Computed values

According to PBEsol, Pb₂HgBr₄ (001) [C2/m] (thickness t = 14.4 Å) has an ionization potential (IP) of 6.34 eV. At the HISS level, Ni₄TiMg₃ (110) [P4/mmm] (thickness t = 4.2 Å) shows an electronic DOS in a window of about ±0.2 eV centered on the Fermi energy of 0.460 states/eV per atom. At the HSE03+SOC level, La₂MgCa (110) [P4/mmm] (thickness t = 8.5 Å) shows an electronic DOS in a window of about ±0.2 eV centered on the Fermi energy of 0.756 states/eV per atom. According to MACE-MPA-0 (machine-learned potential), the (010) surface of WMoIrAg [Pmm2] (15.7 Å film) has an E_surf of 1.86 J/m². At the rVV10 level, β-uranium sesquinitride (0001) (thickness t = 5.7 Å) shows an E_surf of 1.41 J/m². At the HSE06 level, cobalt(III) selenide (0001) [R3̄c] (thickness t = 7.7 Å) (remark: doubtful) shows a calculated electronic band gap of 0.39 eV. According to r2SCAN, Lu substituting for Ca (12-fold site) in Zn₂Au₂Ca₃Sb₄ [P3̄m1] (site fraction 1/9) has a substitutional energy of 1.17 eV. According to r2SCAN+rVV10, neutral antisite Fe on the Sc sublattice in Fe₄TaSc [F4̄3m] (24-atom supercell, referenced to the pure elements) has a formation energy E_f of 0.69 eV. At the HSE06 level, In₃RhCa₂ [P6₃/mmc] shows an electronic DOS in a window of about ±0.4 eV centered on the Fermi energy of 0.408 states/eV per atom. According to PET-OMat-S (machine-learned potential), the neutral Ga vacancy (site 2 of 8) in ordered GaSe₀.₃₇₅S₀.₆₂₅ [P1] (32-atom supercell, referenced to the pure elements) (remark: doubtful: it includes the strain energy of another functional's geometry) has a formation energy E_f of 1.85 eV. At the mBEEF level, the neutral Zn vacancy (site 3 of 5) in ordered Mg₀.₂₅Hg₀.₁₂₅Zn₀.₆₂₅S [P3m1] (64 atoms per supercell) (remark: doubtful) shows a total spin magnetic moment of the cell of 2 μ_B. According to r2SCAN, Ga substituting for Pt in tetragonal diplatinum silicide (12.5% Ga doping) has an electronic DOS in a window of about ±0.4 eV centered on the Fermi energy of 0.361 states/eV per atom. At the r2SCAN level, a neutral Si-on-Sn antisite (site 1 of 2) in Si3Ge2Sn [Pmm2] (24-atom cell) shows a mean outward relaxation of the nearest neighbours around the defect of -0.167 Å and a maximum atomic displacement in the host lattice of 0.170 Å. At the r2SCAN level, O substituting for N (next to 3 Ca and 3 Nb) in Nb₃HfCa₄N₈ [R3̄m] (6.25% O doping) shows an electronic DOS in a window of about ±0.4 eV centered on the Fermi energy of 0.310 states/eV per atom. According to MACE-MPA-0 (machine-learned potential), ordered Cd₀.₂₅Zn₀.₅Hg₀.₂₅S₀.₇₅Se₀.₂₅ [P1] has a ΔH_f of -0.56 eV atom⁻¹. According to r2SCAN, Bi substituting for Te (site 1 of 3) in Ag2SnTe3 [Fdd2] (1 in 12) has a calculated energy gap between occupied and unoccupied states of 0.000 eV. According to HSE06, MnCs₂Cl₄Br₂ [I4/mmm] has a calculated electronic band gap of 1.52 eV. According to r2SCAN, Mg substituting for Zn (12-fold site) in Zn₈Pd₄Y [C2/m] (site fraction 1/16) has a substitutional energy of -0.01 eV. At the PBEsol level, Bi substituting for Si in AuCa₅Si₂ [Fmmm] (site fraction 1/8) (remark: doubtful: the average over energy may be far from the value at the Fermi level itself, and can even change the other way) shows an electronic DOS in a window of about ±0.4 eV centered on the Fermi energy of 0.564 states/eV per atom. According to PBEsol, MnBa₃N₃ (0001) [P6₃/m] (thickness t = 10.9 Å) has an electronic DOS in a window of about ±0.2 eV centered on the Fermi energy of 0.484 states/eV per atom, a spin polarization around the Fermi energy of 71.59 % and a maximum site-projected spin moment of 0.925 μ_B. According to rMS-RPBEl, LaBaTe₂ (112̄0) [R3̄m] (thickness t = 11.6 Å) has a calculated electronic band gap of 0.00 eV. At the r2SCAN level, VZr₂Si₂ (100) [P4/mbm] (thickness t = 9.9 Å) shows an E_surf of 2.22 J/m². According to r2SCAN, a (100)-cut slab of Ir₈Fe₃ (≈8-Å-thick layer, film plane {510} in the underlying cubic frame, outermost Ir exchanged for Co) has an electronic DOS in a window of about ±0.2 eV centered on the Fermi energy of 0.913 states/eV per atom, a spin polarization around the Fermi energy of 0.26 % and a maximum site-projected spin moment of 3.333 μ_B. At the PET-OMat-S (machine-learned potential) level, Pt substituting for Ni in Al₅NiFe₄ [P4/mmm] (site fraction 1/4) shows a substitutional energy of -0.65 eV.